According to rev-vdW-DF2, Re3SnS4Te4 (R3m) has an electronic DOS in a window of about ±0.4 eV centered on the Fermi energy of 0.417 states/eV per atom. At the r2SCAN+rVV10+SOC level, Li substituting for Pd in Nb2Mn3Pd (P6_3/mmc) (site fraction 1/6) (remark: doubtful: the average over energy may be far from the value at the Fermi level itself, and can even change the other way) shows an electronic DOS in a window of about ±0.4 eV centered on the Fermi energy of 0.861 states/eV per atom. According to r2SCAN+D3(BJ), Sb substituting for Ti in ordered Hf0.5Ti0.5Se2 (P2/m) (site fraction 1/4) has an electronic DOS in a window of about ±0.4 eV centered on the Fermi energy of 0.233 states/eV per atom. At the DFT-PBEsol level, a neutral Ni-on-Fe antisite (next to 3 Co, 4 Fe, 3 Ni and 2 Pd) in Fe6Co2PdNi3 (P2/m) (24-atom cell) shows an electronic DOS in a window of about ±0.4 eV centered on the Fermi energy of 0.970 states/eV per atom, a total spin moment m_s of the cell of 39.98 Bohr magnetons and a maximum local spin moment of 2.703 Bohr magnetons. At the hybrid DFT (HSE06) level, Lu substituting for Y (18-fold site) in YPd3AuB (P6/mmm) (site fraction 1/6) shows an electronic DOS in a window of about ±0.4 eV centered on the Fermi energy of 0.302 states/eV per atom. At the revTPSS level, MoP2 (Cmc2_1) shows an electronic DOS in a window of about ±0.4 eV centered on the Fermi energy of 0.179 states/eV per atom. According to optB88-vdW, SrPtZn (Pnma) has an electronic DOS in a window of about ±0.4 eV centered on the Fermi energy of 0.347 states/eV per atom. At the DFT-PBEsol level, a neutral Zn vacancy defect in Hf5ZnSb3 (P6_3/mcm) (cell size N_atoms = 36) shows an electronic DOS in a window of about ±0.4 eV centered on the Fermi energy of 0.550 states/eV per atom. According to r2SCAN+D3(BJ), V2CuGa (P2_1/m) has an electronic DOS in a window of about ±0.4 eV centered on the Fermi energy of 0.606 states/eV per atom. According to optB86b-vdW, a neutral Nb antisite on the Rh site in NbRhCo2 (P4/mmm) (cell size N_atoms = 32) has an electronic DOS in a window of about ±0.4 eV centered on the Fermi energy of 0.964 states/eV per atom. According to DFT (LDA), a neutral Ga vacancy defect in SrPtGa (P-6m2) (cell size N_atoms = 24) has an electronic DOS in a window of about ±0.4 eV centered on the Fermi energy of 0.581 states/eV per atom. At the r2SCAN+SOC level, In substituting for Ga (site 2 of 3) in Ca2Zn3Ga4Si (C222) (site fraction 1/12) shows an electronic DOS in a window of about ±0.4 eV centered on the Fermi energy of 0.232 states/eV per atom. At the r2SCAN+rVV10 level, Li substituting for Si in Mn5Si3-type Zr5Si3 (P6_3/mcm) (site fraction 1/12) shows an electronic DOS in a window of about ±0.4 eV centered on the Fermi energy of 0.564 states/eV per atom. At the DFT (r2SCAN) level, a neutral Ga vacancy (next to 2 Ga and 8 Nb) in Nb10Ga3Sn3 (P1) (32-atom cell) shows an electronic DOS in a window of about ±0.4 eV centered on the Fermi energy of 0.630 states/eV per atom. At the WC level, a neutral Ga vacancy defect (site 2 of 2) in InGa3N2As2 (Cmm2) (cell size N_atoms = 32) shows an electronic DOS in a window of about ±0.4 eV centered on the Fermi energy of 0.181 states/eV per atom. At the optB88-vdW level, neutral interstitial Hf in La2HfRh4Ge3 (P-4m2) (cell size N_atoms = 30) shows an electronic DOS in a window of about ±0.4 eV centered on the Fermi energy of 0.582 states/eV per atom.